Simulation summary

Calculations on C24H12Cl4O8S8 in C2/m with r2SCAN+rVV10 yield a hole mass (along b) of 23 m_e and a hole mass (at 6° from the normal to the bc plane) of 24 m_e.

With DFT (r2SCAN), we obtain for AcZnTaO5 in C2/c a hole mass (normal to the bc plane) of 0.57 m_e, a hole mass (along b) of 1.3 m_e and a hole mass (along c) of 4.2 m_e.

Calculations on LiCa2PuS4 in P2/m with DFT (r2SCAN) yield a hole mass (along b) of 0.99 m_e, a hole mass (at 5° from the normal to the ab plane) of 3.2 m_e and a hole mass (at 5° from a) of 4.4 m_e.

Calculations on C10H15NO3 in P21 with r2SCAN+rVV10 yield a hole mass (along a) of 3.5 m_e and a hole mass (along b) of 26 m_e.